First-principles data

We ran transition-state theory with Eckart tunneling on ωB97M-V//ωB97X-D3(BJ) (ωB97X-V for some structures) on the gas-phase reaction MoCl5 + Si(NH2)4 → Mo(NHSi(NH2)3)Cl4 + HCl (second reactant: a molecular model of an amino group; surface modeled: silicon nitride) (remark: not checked against measurements; another of the model's groups binds in the highest saddle, which may lie too low; overstated, as the saddle lies below the reactants) and found that its log10 of the fraction of collisions leading to reaction at 100 °C (high-pressure limit) is -4.6, its log10 of the fraction of collisions leading to reaction at 200 °C (high-pressure limit) is -5.1, its log10 of the fraction of collisions leading to reaction at 300 °C (high-pressure limit) is -5.4 and its log10 of the fraction of collisions leading to reaction at 400 °C (high-pressure limit) is -5.6.